compound; symmetry; theory; remark; Fr₂AgBiCl₆–Fr₂AgBiBr₆ mixing energy (Fm3̄m endmembers as reference) [meV atom⁻¹]
Fr₂AgBiBr₅Cl; I4mm, no. 107; GAM; doubtful: it includes the strain energy of another functional's geometry; 2.785
Fr2AgBiBr2Cl4; I4/mmm; PBEsol; doubtful: the cell and its end members may not have kept one structure; 4.353